Computed values

ZrNbW<sub>4</sub>Cr<sub>2</sub>N<sub>4</sub> in I4mm, #107 by r²SCAN+rVV10 => density of states within about 0.4 eV of the Fermi level 0.343 states/eV per atom
TiTa<sub>2</sub>NiAl<sub>8</sub> in Fmmm, #69, Fmmm configuration, 100% heteroatomic pairs by GAM => density of states within about 0.4 eV of the Fermi level 0.443 states/eV per atom
TiPt<sub>3</sub>S<sub>3</sub>Te<sub>4</sub>Se in Cm, #8, +0.8% equibiaxial strain in (100) by r²SCAN+D3(BJ) => density of states within about 0.4 eV of the Fermi level 0.249 states/eV per atom, energy relative to the unstrained cell 1.199 meV/atom, mean in-plane stress, positive in tension 1.065 GPa
bismuth in Pnma, #62 by TM => density of states within about 0.4 eV of the Fermi level 0.488 states/eV per atom
Hf<sub>2</sub>Si<sub>6</sub>C<sub>7</sub>Ge in R3m, #160 by DFT-PBEsol => density of states within about 0.4 eV of the Fermi level 0.177 states/eV per atom
Hf<sub>3</sub>ZrSe<sub>3</sub>Te<sub>5</sub> in P3m1, #156, pressurized to 4 GPa by r²SCAN+D3(BJ) => density of states within about 0.4 eV of the Fermi level 0.218 states/eV per atom
Mo<sub>3</sub>IrPtAl<sub>3</sub> in P3, #143, P3 configuration, 58% heteroatomic pairs by DFT-HSE06 => density of states within about 0.4 eV of the Fermi level 0.569 states/eV per atom
LaWO<sub>4</sub> in C2/c, #15 by DFT-PBEsol => density of states within about 0.4 eV of the Fermi level 0.442 states/eV per atom
Ba<sub>3</sub>Mn<sub>2</sub>FeO<sub>9</sub> in P3m1, #156, +1.5% equibiaxial strain in (0001) by DFT-PBEsol => density of states within about 0.4 eV of the Fermi level 0.428 states/eV per atom, spin polarisation near the Fermi level 31.55 %, largest spin moment on one atom 3.151 μB, energy relative to the unstrained cell 4.962 meV/atom, mean in-plane stress, positive in tension 4.557 GPa
Mo<sub>4</sub>Pd<sub>5</sub>Pt<sub>3</sub> in C2, #5 by DFT-PBEsol => density of states within about 0.4 eV of the Fermi level 0.627 states/eV per atom
Hf<sub>3</sub>Fe<sub>2</sub>Ni in I4/mmm, #139, I4/mmm configuration, 56% heteroatomic pairs by DFT-PBEsol => density of states within about 0.4 eV of the Fermi level 0.762 states/eV per atom, energy relative to the P4/mmm order 1.215 meV/atom
Y<sub>3</sub>ScPt<sub>4</sub>Ag<sub>4</sub> in Cm, #8 by rMS-RPBEl => density of states within about 0.4 eV of the Fermi level 0.475 states/eV per atom
VW<sub>4</sub>Ge<sub>3</sub> in I4/mcm, #140, constrained to the VW<sub>4</sub>Si<sub>3</sub> lattice by DFT-PBEsol => density of states within about 0.4 eV of the Fermi level 0.510 states/eV per atom
SnV2S6 in C2/m, spins alternating (010) planes by OFR2 (remark: doubtful: the average over energy may be far from the value at the Fermi level itself, and can even change the other way) => density of states within about 0.4 eV of the Fermi level 0.571 states/eV per atom
TaMn2S6 in C2/m, spins alternating (010) planes by r²SCAN+D3(BJ) => density of states within about 0.4 eV of the Fermi level 0.366 states/eV per atom, largest spin moment on one atom 3.256 μB, energy relative to the ferromagnetic start -13.29 meV per Mn atom
RuCo<sub>2</sub>CuRh<sub>2</sub>Al<sub>6</sub> in Pmm2, #25 by DFT-HSE06 => density of states within about 0.4 eV of the Fermi level 0.251 states/eV per atom
Mg<sub>3</sub>HfTi<sub>2</sub>Ag<sub>6</sub> in Cmmm, #65, -1% axial strain in the [100] direction by MS-PBEl => density of states within about 0.4 eV of the Fermi level 0.581 states/eV per atom, spin polarisation near the Fermi level 16.99 %, largest spin moment on one atom 0.987 μB
C<sub>18</sub>H<sub>10</sub>F<sub>2</sub>N<sub>2</sub>O<sub>4</sub> in P-1, #2, pressurized to 1 GPa by vdW-DF3-opt1 => density of states within about 0.4 eV of the Fermi level 0.080 states/eV per atom
Hf<sub>9</sub>Ni<sub>11</sub> in I4/m, #87 by DFT-HSE06 => density of states within about 0.4 eV of the Fermi level 0.433 states/eV per atom
Hf3Ta2WN6 in P3m1 by DFT (LDA) => density of states within about 0.4 eV of the Fermi level 0.326 states/eV per atom
CoOF in P41212 by OFR2 (remark: not the ground state) => density of states within about 0.4 eV of the Fermi level 0.487 states/eV per atom, spin polarisation near the Fermi level -10.20 %, largest spin moment on one atom 1.673 μB
Zr<sub>4</sub>TiMoN<sub>6</sub> in Amm2, #38 by DFT-r2SCAN => density of states within about 0.4 eV of the Fermi level 0.400 states/eV per atom
MoNi<sub>5</sub>Si<sub>6</sub> in P4mm, #99 by HSE12s+SOC => density of states within about 0.4 eV of the Fermi level 0.266 states/eV per atom
Mg<sub>2</sub>GdCu in I4/mmm, #139, constrained to the Mg<sub>2</sub>GdAg lattice by DFT-PBEsol => density of states within about 0.4 eV of the Fermi level 1.179 states/eV per atom, shear modulus (Hill average) 11.12 GPa, Young's modulus (Hill average) 30.50 GPa, largest spin moment on one atom 7.161 μB, Poisson's ratio (Hill average) 0.371, longitudinal speed of sound in a polycrystal 3.220 km/s
Nb2Ta2S5Se3 in P3m1, at 3 GPa by HSE06+D3(BJ) => density of states within about 0.4 eV of the Fermi level 0.393 states/eV per atom
Hf3VFe8 in R3m by DFT-r2SCAN (remark: doubtful) => density of states within about 0.4 eV of the Fermi level 0.659 states/eV per atom, spin polarisation near the Fermi level -27.02 %, largest spin moment on one atom 2.497 μB
GeSc<sub>2</sub>S<sub>2</sub>Te<sub>2</sub> in Pmm2, #25, pressurized to 0.5 GPa by rev-vdW-DF2 (remark: doubtful) => density of states within about 0.4 eV of the Fermi level 0.119 states/eV per atom
PdAuAl<sub>2</sub> in P-3m1, #164 by DFT-PBEsol => density of states within about 0.4 eV of the Fermi level 0.417 states/eV per atom
Hf<sub>3</sub>C<sub>2</sub>Sb in P6<sub>3</sub>/mmc, #194, -0.75% equibiaxial strain in (0001) by AM05 => density of states within about 0.4 eV of the Fermi level 0.320 states/eV per atom
Fe<sub>2</sub>Ga<sub>2</sub>O<sub>5</sub> in P-3m1, #164, ferromagnetic order by r²SCAN+rVV10 => density of states within about 0.4 eV of the Fermi level 0.230 states/eV per atom, spin polarisation near the Fermi level -85.24 %, largest spin moment on one atom 3.663 μB
ScCoGeC in Pmc2<sub>1</sub>, #26 by DFT-HSE06 => density of states within about 0.4 eV of the Fermi level 0.364 states/eV per atom
NiAg<sub>2</sub>Cu<sub>2</sub>Ir<sub>2</sub> in P1, #1, P1 configuration, 68% heteroatomic pairs by r²SCAN+rVV10 => density of states within about 0.4 eV of the Fermi level 1.012 states/eV per atom